Calculated properties

[r2SCAN] ZrIr2 (space group I41/amd): small-sphere absorption in water over the 400–700 nm range = 9.0 μm²/μm³, small-sphere absorption in water over the 700–1350 nm range = 5.0 μm²/μm³